Task: estimate the revPBE result for Ba₂TiPbO₆ (space group P4/mmm, tetragonal) (under 5 GPa).
Answer: calculated smallest valence-to-conduction band gap at the same k-point 0.459 eV

Q: What does GW (G0W0@PBE) give for anatase-type SnO₂ (space group I4₁/amd, tetragonal) (+2% uniaxial deformation along [001])?
A: The calculated smallest valence-to-conduction band gap at the same k-point is 3.702 eV.
When unstrained SnO2 (P42/mnm) is measured, the band gap is 3.6 eV (bulk).